When the etch step (*O)2SiF2 + CHF3(g) → (*O)SiF3 + *OCHF2 (CHF3 breaking the Si-O back bond; once the site has reacted with 1 HF) on a-SiO2 (4.1 OH/nm²) (central Si with r(Si–F) = 1.57, 1.58 Å and r(Si–O) = 1.60, 1.61 Å before reaction, scissile bond 1.61 Å, A_cell = 1.45 nm²) is calculated with transition-state theory on RPBE//r2SCAN+rVV10 (remark: r2SCAN+rVV10 missed its lab check on barriers; one patch of a glass that a learned potential made; one site of one small amorphous model; the saddle may be that of another motion; the surface is metastable, as it has a lower form), the log₁₀[r(1 Torr, 25 °C)/s⁻¹] for reaction from the gas phase (r per free site) is -46.4, the log₁₀[r(1 Torr, 250 °C)/s⁻¹] for reaction from the gas phase (r per free site) is -25.9 and the log₁₀[r(1 Torr, 600 °C)/s⁻¹] for reaction from the gas phase (r per free site) is -14.8.
We ran ωB97M-V/SMD//B3LYP-D4 on the second transition state in the aqueous oxidation of the Si-Si bond of Si(SiH3)(OH)F-SiH3 (a cluster model of silicon) by peracetic acid (3 further explicit waters, etchant at 1 mol/L, multistep oxidation; at this point: Si-O forms, Si-Si breaks and O-O breaks) and found that its Si-Si Wiberg bond order (bond to the leaving group) is 0.74, its intrinsic atomic orbital partial charge on the central silicon atom is 1.19 e and its net atomic charge of the leaving Si from IAO population analysis is 0.34 e.
We ran r2SCAN on an In atom (bonded to 6 O; 3.55 Å from the defect) at an O vacancy holding one H (charge +1; as H on metal; the missing O was bonded to 2 In and 1 Ga; nearest metals In at 1.8 Å, In at 2.0 Å, Ga at 2.8 Å, In at 3.6 Å and Ga at 3.7 Å) in amorphous indium-gallium oxide (1:1 In:Ga) (remark: such values missed their lab check, which had only other elements; a learned potential made the glass; includes a lasting rearrangement of the glass) and found that its QCC C_Q for In-115 is -130 MHz and its η (EFG) is 0.41.
When the gas-phase dissociative electron attachment e⁻ + Mg(OH)(OEt) → Mg(OH) + OEt⁻ is calculated with r2SCAN-D4//ωB97X-D3(BJ) (remark: not checked against measurements), the thermodynamic threshold energy at 0 K is 2.24 eV.
We ran RPBE//r2SCAN+rVV10 on the etch reaction Pt(s) + 2 HCl(g) + 2 NH3(g) → PtCl2(NH3)2(g) + H2(g) of bulk Pt in Fm-3m (remark: only r2SCAN+rVV10 has a lab check's verdict) and found that its net reaction energy per atom removed is -0.69 eV.
We ran HSE06 on substitutional Se (Se_{C}) in cubic diamond (C) (ground-state configuration in each charge state) and found that its formation energy change ΔE_form at the VBM for defect charge +2 and a -1.5% hydrostatic change in cell volume is 500 meV, its formation energy change ΔE_form at the VBM for defect charge +2 and a +1.5% hydrostatic change in cell volume is -486 meV, its formation energy shift for q = +2 at EF = EV under -2% in-plane biaxial strain on (001), energetically preferred orientation is 1472 meV, its formation energy shift for q = +2 at EF = EV under +2% in-plane biaxial strain on (001), energetically preferred orientation is -624 meV, its change in defect formation energy at -1% strain under uniaxial stress along [110] for charge state +2, most favorable orientation, Fermi level at the VBM is 393 meV and its change in defect formation energy at +1% strain under uniaxial stress along [110] for charge state +2, most favorable orientation, Fermi level at the VBM is -158 meV.
When a Zn atom (bonded to 4 O; 2.44 Å from the defect) at an O vacancy holding two H (charge +2; as one H on metal and a hydroxyl; the missing O was bonded to 2 In and 2 Zn; nearest metals Zn at 2.0 Å, In at 2.1 Å, In at 2.6 Å, Zn at 3.0 Å and Zn at 3.0 Å) in amorphous indium-zinc oxide (1:2 In:Zn) is calculated with r2SCAN (remark: such values missed their lab check; a learned potential made the glass), the C_Q (e²qQ/h) of ⁶⁷Zn is 20.7 MHz and the η (EFG) is 0.67.
When the gas-phase dissociative ionization e⁻ + MgEt2 → MgEt + C2H5⁺ + 2 e⁻ is calculated with ωB97M-V//ωB97X-D3(BJ) (remark: not checked against measurements), the thermodynamic threshold energy at 0 K is 10.39 eV.
When an isolated slab with 5 metal-atom layers built from bulk ferroelectric Pca21 ZrO2 in the (111) orientation (polar axis ∥ c, double-sided H2O adsorption at 6 per 46 Å² per face) is calculated with r2SCAN+rVV10 (remark: not checked against measurements; includes the effect of the field from its faces' net charge), the surface excess energy per unit area relative to the parent crystal and gaseous H2O at 0 K, averaged over both sides is -0.699 J/m2 and the formation energy relative to monoclinic P21/c bulk and gas-phase H2O at 0 K is -164.8 meV per cation.
When an interstitial carbon impurity at the (101) twin plane of NiSi (MnP prototype) (with 1.98 solute atoms per square nanometre) is calculated with PBEsol + Landauer transport (remark: the same calculation in r2SCAN missed its lab check on pure metals' clean boundaries; a lower structure may exist; the solute changed the boundary's structure; may not be converged), the solute-induced increase in specific grain boundary resistance is -0.1 fΩ m², the specific resistance is 1.51 fΩ m², the mean electron reflection probability is 48.8 % and the specific Landauer conductance (per unit area) is 0.3238 ×10¹⁵ S/m².
When a Zn atom (bonded to 4 O; 3.71 Å from the defect) at an O vacancy holding one H (charge +1; as H on metal; the missing O was bonded to 4 Zn; nearest metals Zn at 2.1 Å, Zn at 2.3 Å, Zn at 2.4 Å, Zn at 2.6 Å and Zn at 3.3 Å) in amorphous In-Ga-Zn oxide (In:Ga:Zn = 1:1:4) is calculated with LAK on r2SCAN geometries (remark: such values missed their lab check; a learned potential made the glass; includes a lasting rearrangement of the glass), the C_Q (e²qQ/h) of ⁶⁷Zn is 16.7 MHz.
We ran harmonic transition-state theory on optB88-vdW//rev-vdW-DF2 on the step in which adsorbed MoCl2 and adsorbed H react to give adsorbed MoCl and adsorbed HCl on Mo(110) (remark: the same calculation in rev-vdW-DF2 missed its lab check on barriers; probably too high; only an estimate, as no saddle converged) and found that its log10 k_fwd (s⁻¹ per site, unit coverages) at 200 °C is -17.0, its log10 k_fwd (s⁻¹ per site, unit coverages) at 300 °C is -11.2, its log10 k_fwd (s⁻¹ per site, unit coverages) at 400 °C is -7.1 and its 300 °C reverse rate constant per site at unit coverages, log10(k/s⁻¹) is 9.3.
We ran transition-state theory on r2SCAN+rVV10 on the reaction [C5H7O2]* + Ru(PhEt)(Et-chd) → [C5H7O2]Ru(PhEt)* + Et-chd (Ru(PhEt)(Et-chd) = (1-ethyl-1,4-cyclohexadiene)(ethylbenzene)ruthenium) at a full inhibitor layer of acetylacetone (enol) (bound by Hacac → C5H7O2* + ½ H2; 2.5 per nm²), less one molecule per cell, on bare Ru(0001) (1.57 nm² cell, gas at 10 Pa) (remark: not checked against measurements; from a constrained structure, not a true saddle; the constraint may raise the top; the true top may be higher; with estimated vibrations) and found that its Arrhenius activation energy for reaction from the adsorbed state (250 °C) is 2.24 eV, its log10 of the prefactor of the reaction from the adsorbed state in s⁻¹ at 250 °C is 15.0, its log10 of the rate constant from the adsorbed state in s⁻¹ at 250 °C is -6.6 and its log10 of the fraction of impinging molecules that react at 250 °C is -14.4.
When an O atom (bonded to 2 Ga and 1 Zn; 2.78 Å from the defect) at an O vacancy holding one H (charge -1; as H on metal; the missing O was bonded to 1 In, 2 Ga and 1 Zn; nearest metals Ga at 1.8 Å, In at 2.5 Å, Ga at 2.5 Å, Zn at 2.7 Å and Zn at 2.9 Å) in amorphous InGaZnO4 of low density (5.53 g/cm³) is calculated with LAK on r2SCAN geometries (remark: such values missed their lab check; a learned potential made the glass; it may ionize in a larger cell; metals trap two of the electrons, and in HSE06 such forms are almost never as stable as charge +1; includes a lasting rearrangement of the glass), the C_Q(¹⁷O) is 4.68 MHz.
We ran transition-state theory on CCSD(T)//PBE0-D3(BJ) on the gas-phase reaction GeH3(NMe2) → GeH2 + HNMe2 (remark: not checked against measurements) and found that its log10 k_uni (s⁻¹) in the high-pressure limit at 200 °C is -10.8, its log10 k_uni (s⁻¹) in the high-pressure limit at 300 °C is -6.6 and its log10 k_uni (s⁻¹) in the high-pressure limit at 400 °C is -3.6.
When a surface O atom (bonded to H and 2 Al, and to Ga of the adsorbate; donating 2 H bonds to O; 0.2 Å above the adsorbate-free surface's top heavy atom) beside intact adsorbed GaCl3 on hydroxylated (0001) surface of α-Al2O3 with a bridging OH density of 15.3 nm⁻² (θ = 0.73 nm⁻²) is calculated with r2SCAN+rVV10, the O-H bond distance is 0.99 Å, the length of the shortest oxygen–aluminum bond is 1.93 Å, the longest O–Al bond is 2.26 Å, the O–Ga bond length to the adsorbate is 1.91 Å and the shortest donated H···O hydrogen-bond length is 1.95 Å.
When the reaction cod* + O* → cyclo[CCH2CH2CHCHCH2CH2CH]* + OH* on Ir(111) (cod: 1,5-cyclooctadiene) is calculated with r2SCAN+rVV10//rev-vdW-DF2 (remark: not checked against measurements), the surface reaction energy ΔE, each adsorbate in its own cell is -0.17 eV.
We ran RPBE on He_{i} diffusion in body-centered cubic W (path: the lowest for long-range travel) (remark: the same calculation in PBEsol missed its lab check) and found that its activation volume for migration (positive when the barrier increases with pressure) is 0.3 Å3, its minimum ∂Em/∂ε_biax over orientations, (110) plane, tensile strain positive is -40 meV/%, its dE_m/dε for in-plane biaxial strain, (110) plane (ε > 0 in tension, max. over orientations) is 13 meV/%, its minimum strain derivative of the migration barrier over orientations, uniaxial stress along [100] (tensile strain positive) is -12 meV/% and its max. dE_m/dε over orientations (uniaxial stress ∥ [100], tensile ε > 0) is 2 meV/%.
We ran HSE06 on a Mg-for-Ga substitution adjacent to a vacant O site (Mg_{Ga}–Va_{O}) in beta-Ga2O3 in C2/m, no. 12 (ground-state configuration in each charge state) (remark: its two charges lie on unlike sites or axes; not checked against measurements) and found that its (1+/1-) charge transition level above the VBM is 3.03 eV, its ∂(ε(+1/-1) − E_VBM)/∂P is -23 meV/GPa and its pressure coefficient of the energy separation from the (+1/-1) level up to the CBM is 69 meV/GPa.
We ran ωB97M(2)//PBE0-D3(BJ) on the gas-phase reaction GaH3 → GaH + H2 (remark: not checked against measurements) and found that its enthalpy of reaction at 298 K is 74.2 kJ mol⁻¹.
We ran PBE0-D3(BJ)//ωB97X-D3(BJ) on the gas-phase DEA reaction TaO2 + e⁻ → TaO⁻ + O (remark: not checked against measurements) and found that its thermodynamic threshold energy at 0 K is 5.84 eV.
When a neutral Li atom interacting with a neutral Au atom in vacuum (lowest state identified, atoms colliding head-on, vs. initial relative kinetic energy) is calculated with scalar-relativistic LDA (remark: not checked against measurements), the distance of closest approach at 1 eV is 1.478 Å, the distance of closest approach at 3 eV is 1.393 Å, the distance of closest approach at 10 eV is 1.217 Å, the distance of closest approach at 30 eV is 1.002 Å, the distance of closest approach at 100 eV is 0.753 Å and the distance of closest approach at 300 eV is 0.544 Å.
We ran rev-vdW-DF2 on an ordered monolayer of the thiol C8H18S (R-SH → RS* + H*, R = octyl, H* on a surface anion) on unfunctionalized AlN(10-10) (4.32 molecules per square nanometre, with 2 in the computational cell) and found that its n(gauche) for the tail bonds is 0 per cell, its number of adsorbate–surface bonds averaged over the molecules is 1.5 per molecule and its average S–Al bond length (molecule–surface) is 2.39 Å.
We ran RPBE//r2SCAN+rVV10 on the reaction 1/2 H2(g) → H(surface) on wurtzite ZnO(10-10) slab with 4.5 hydrogen atoms adsorbed per square nanometer of its initially bare face (1.34 nm² surface cell) (remark: not checked against measurements) and found that its mean energy of reaction for building up this coverage from zero is -0.16 eV and its mean differential reaction energy over the coverage step from 1.5 per nm² to this coverage is -0.14 eV.
We ran scalar-relativistic PBE0 on a neutral B atom interacting with a neutral Lu atom in vacuum (lowest-energy electronic solution found, vs. two non-interacting atoms) (remark: not checked against measurements) and found that its interaction energy ΔE_int at 1.6 Å is 1.772 eV, its interaction energy ΔE_int at 1.8 Å is -0.725 eV and its interaction energy ΔE_int at 2 Å is -1.998 eV.
We ran harmonic transition-state theory on r2SCAN+rVV10//rev-vdW-DF2 on *N(CH3)2 + *N2H4 → *HN(CH3)2 + *NH2NH on the mixed N/Ti-terminated TiN(100) surface (remark: the same calculation in rev-vdW-DF2 missed its lab check on barriers; a lower minimum than the products' lies just after the saddle) and found that its 300 °C reverse rate constant per site at unit coverages, log10(k/s⁻¹) is 10.9.
We ran PBE0-D3(BJ)//ωB97X-D3(BJ) on the electron-induced breakup of a free Al(OH2) molecule into atomic aluminum, the H2O⁺ cation and 2 outgoing electrons (remark: not checked against measurements; a structure keeps a stray imaginary mode; the neutral has a lower form) and found that its thermodynamic threshold energy at 0 K is 12.77 eV.
We ran r2SCAN+rVV10 on lone magnesium adatom on suspended monolayer graphene with a subnanometre one-ring pore (six C atoms removed) whose 6 edge atoms are each capped by one fluorine atom (adsorption geometry, 72-atom sheet under periodic boundary conditions) and found that its E_vac − EF on the atom's side is 3.56 eV.
We ran transition-state theory on ωB97M-V//r2SCAN+rVV10 on the reaction C4H12NOSi* + H* → C4H13NOSi at a full inhibitor layer of bis(dimethylamino)dimethylsilane (bound by SiMe2(NMe2)2 + H* → SiC4H12N* + C2H7N; 3.1 per nm²) on a-Ta2O5 (4.7 OH/nm²) (1.27 nm² supercell) (remark: r2SCAN+rVV10 missed its lab check on layers' densities and losses; one patch of a glass that a learned potential made; the loss may only thin the layer; the slab has a lower form) and found that its log10(net TOF / s⁻¹) at 150 °C, without competing reactions is -6.2, its log10(net TOF / s⁻¹) at 250 °C, without competing reactions is -1.1, its log10(net TOF / s⁻¹) at 350 °C, without competing reactions is 2.4 and its log10(net TOF / s⁻¹) at 450 °C, without competing reactions is 4.8.
We ran ωB97M-V/SMD//B3LYP-D4 with no outer waters and a literature proton hydration energy on the loss of H⁺ from the neutral complex [Ge(C2H4NO2)(OH)3(H2O)] to give [Ge(C2H4NO2)(OH)4]⁻ in water (ligand, in any protonation state: glycinate) (remark: this method missed its lab check; the method's mean absolute error on like measurements is 4.1 log units) and found that its negative base-10 logarithm of the acid dissociation constant at 25 °C is 3.9 and its standard reaction free energy ΔG° at 25 °C is 22.0 kJ mol⁻¹.
We ran scalar-relativistic r2SCAN on a neutral Ba atom interacting with a neutral Au atom in vacuum (lowest-energy state found, separate α and β spatial orbitals) and found that its ⟨S^2⟩ at 0.4 Å separation is 3.76, its ⟨S^2⟩ at 0.45 Å separation is 3.76, its ⟨S^2⟩ at 0.5 Å separation is 0.76, its ⟨S^2⟩ at 0.6 Å separation is 3.76, its ⟨S^2⟩ at 0.7 Å separation is 3.76 and its ⟨S^2⟩ at 0.8 Å separation is 8.76.
We ran PBE0-D3(BJ)//ωB97X-D3(BJ) on the gas-phase dissociative ionization e⁻ + Si2H5 → SiH2⁺ + SiH3 + 2 e⁻ (remark: not checked against measurements) and found that its thermodynamic threshold energy at 0 K is 11.53 eV.